DFT results

When Li2TlAsTe4 (space group I-42m, tetragonal) is calculated with DFT-HSE06, the calculated E_g (direct) is 0.824 eV.
When Al2B3N5 (space group I-4m2) (at 5 GPa) is calculated with DFT-PBEsol, the calculated E_g (direct) is 3.145 eV.
We ran PBEsol+U on MnSiO3 (space group R-3) (+1.6% biaxial strain in the (0001) plane) and found that its calculated E_g (direct) is 3.849 eV.
We ran DD-RSH-CAM on β-Ga2O3 and found that its calculated E_g (direct) is 5.960 eV. When Ga2O3 (C2/m) is measured, the smallest direct gap is 4.9 eV (β, ARPES).
When BaCa2Br6 (space group P-31m) (+2.4% uniaxial strain along [0001], other dimensions held) is calculated with DFT (LDA), the calculated E_g (direct) is 4.326 eV.
We ran HISS on B4N2PAs (space group P3m1, trigonal) (under 12 GPa pressure) (remark: doubtful) and found that its calculated E_g (direct) is 1.350 eV.
When CaC2-type BaO2 (shear strain of +1.5% between the [001] and [110] directions) is calculated with DSH (remark: doubtful: differences from other cells or methods may come from unequal k-meshes, smearings or other settings), the calculated E_g (direct) is 5.465 eV.
When wurtzite ZnS (space group P63mc) (+1.5% shear strain between [0001] and [11-20]) is calculated with PBEsol+D3(BJ), the calculated E_g (direct) is 2.060 eV. In the lab, unstrained ZnS (2H, P63mc) shows a band gap of 3.91 eV (2 K, gap at Gamma).
We ran evGW0@r2SCAN on YNbS4 (space group C2/c, monoclinic) and found that its calculated E_g (direct) is 1.369 eV.
We ran DFT-HSE06 on HfFeIrIn (space group F-43m) (-2.4% biaxial strain in the (110) plane) (remark: doubtful) and found that its calculated E_g (direct) is 0.559 eV.
When Al2PSb (space group Pmc2_1, orthorhombic) (under 6 GPa pressure) is calculated with DFT-r2SCAN, the calculated E_g (direct) is 1.126 eV.
We ran DFT-HSE06 on HgIn4As4S (space group R3m) and found that its calculated E_g (direct) is 0.319 eV and its direction-averaged hole mass m_h (harmonic mean) is 0.069 m_0.
When Cs2TeO4 (space group I4/mmm, tetragonal) is calculated with RS-DDH, the calculated E_g (direct) is 4.400 eV.
When HfSn2GeO8 (space group Pmmm, orthorhombic) is calculated with r2SCAN-L, the calculated E_g (direct) is 1.510 eV.
We ran MVS on LaSH (space group P6_3/mmc, hexagonal) and found that its calculated E_g (direct) is 2.756 eV.
When CsNbO3 (space group P4mm, tetragonal) is calculated with DFT-HSE06, the calculated E_g (direct) is 3.929 eV.
We ran HISS on MgZnSSe (space group R3m, rhombohedral) (under 0.5 GPa pressure) and found that its calculated E_g (direct) is 3.209 eV.
We ran DFT (LDA) on K5ClI4 (space group Immm, orthorhombic) and found that its calculated E_g (direct) is 3.530 eV.
We ran DFT-HSE06 on half-Heusler YNiSb and found that its calculated E_g (direct) is 1.636 eV.
We ran DFT-HSE06 on Cs2TiCl4Br2 (space group C2/m, monoclinic) and found that its calculated E_g (direct) is 3.180 eV.
We ran N12 on NaAlI4 (space group I-4) (on the lattice of CuAlI4) and found that its calculated E_g (direct) is 3.831 eV.
When Cd2SnO4 (space group Pbam) (+2.4% biaxial strain in the (100) plane, other dimensions held) is calculated with DFT-HSE06, the calculated E_g (direct) is 1.895 eV, the total energy per atom referenced to zero strain is 14.04 meV per atom and the average in-plane stress (tensile positive) is 6.853 GPa.
When Ba2SH2 (space group I4/mmm) is calculated with DD-RSH-CAM, the calculated E_g (direct) is 3.936 eV.
When cubic LaAlO3 (space group Pm-3m, cubic) is calculated with GW (G0W0@HSE06), the calculated E_g (direct) is 5.540 eV. Measurements on LaAlO3 (perovskite, R-3c) find a band gap of 5.6 eV.